Compound & Functional & Remark & Result \\
\hline
elementary step ZnCl₂* + * → ZnCl* + Cl* on Rh(111) & rev-vdW-DF2 & - & Zn-Cl distance in the transition state (breaking bond) 2.48 Å; magnitude of the transition state's imaginary frequency (rigid slab) 32 cm-1; net Bader charge on the adsorbate in the transition state -0.28 e; zero-point correction to the forward barrier -0.01 eV \\
ZnCl* dissociation to Zn* and Cl* on the W(110) surface & rev-vdW-DF2 & the saddle is mainly another motion than the bond's breaking & Zn-Cl distance in the transition state (breaking bond) 2.44 Å; magnitude of the transition state's imaginary frequency (rigid slab) 36 cm-1; net Bader charge on the adsorbate in the transition state -0.42 e; zero-point correction to the forward barrier 0.00 eV \\
Ru(0001) surface reaction H* + ZnCl* → HCl* + Zn* & rev-vdW-DF2 & - & Zn-Cl distance in the transition state (breaking bond) 4.25 Å; Cl-H distance in the transition state (forming bond) 1.33 Å; magnitude of the transition state's imaginary frequency (rigid slab) 27 cm-1; net Bader charge on the adsorbate in the transition state 0.13 e; zero-point correction to the forward barrier -0.02 eV \\
the reaction Zn(C2H5)Cl* → Zn(C2H5)* + Cl* on Ir(111) & rev-vdW-DF2 & - & Zn-Cl distance in the transition state (breaking bond) 3.69 Å; magnitude of the transition state's imaginary frequency (rigid slab) 52 cm-1; net Bader charge on the adsorbate in the transition state 0.00 e; zero-point correction to the forward barrier 0.00 eV \\